At the PBEsol ΔSCF on HSE06 geometries level, a Si atom (bonded to 1 H at 1.44 Å and 3 O at 1.60 to 1.64 Å; bonded to the added H; 3.0 Å into the amorphous SiO2 from the interface) at interstitial H (charge -1; 2.5 Å into the amorphous SiO2 from the interface) in a stack of all-amorphous ZrO₂-on-SiO₂ stack (remark: atoms' shifts narrowly missed their lab check; one small model of the interface; the frozen core made Si's shifts 12% too large in test molecules) shows a core-hole screening contribution to the Si 2p shift with respect to the same atom in the absence of the defect of 0.09 eV.